{"compound": "Sc2Ge3", "space_group": "Immm", "method": "optPBE-vdW", "DOS within ~0.2 eV of EF [states/eV per atom]": 0.454}
{"compound": "La2InTe", "space_group": "R-3m", "system": "atomic ordering with C2/m symmetry", "method": "MACE-MPA-0 (machine-learned potential)", "total energy with respect to the R-3m-ordered phase [meV atom⁻¹]": 0.000}
{"compound": "PbGe10C3", "space_group": "Imm2", "method": "DFT-LDA", "remark": "doubtful", "DOS within ~0.4 eV of EF [states/eV per atom]": 0.245}
{"compound": "Mg3Zn4Te7", "space_group": "Cm", "system": "on the lattice of Cd3Zn4Te7", "method": "DFT (PBEsol)", "VRH shear modulus G [GPa]": 17.17, "modulus of elasticity (Hill average) [GPa]": 45.32, "Poisson's ratio (Voigt–Reuss–Hill average)": 0.320, "longitudinal sound velocity vl (polycrystalline) [km s⁻¹]": 3.679, "transverse wave speed cT in a polycrystalline solid [km s⁻¹]": 1.894}
{"compound": "In2HfC", "space_group": "P63/mmc", "method": "DFT (PBEsol)", "V/N [Å³/atom]": 18.0}
{"compound": "CoNi7Si2Ge2", "space_group": "Pm", "method": "DFT (r2SCAN)", "DOS within ~0.4 eV of EF [states/eV per atom]": 0.437}
{"compound": "Ni7Cu2", "space_group": "C2/m", "method": "DFT (r2SCAN)", "net magnetization [Bohr magnetons per atom]": 0.50}
{"compound": "In5Au2SnSb", "space_group": "Imm2", "method": "PET-OMat-S (machine-learned potential)", "remark": "doubtful: it relaxed to a cell whose proportions differ from the given one's by over 8%", "V/N [Å³/atom]": 27.7}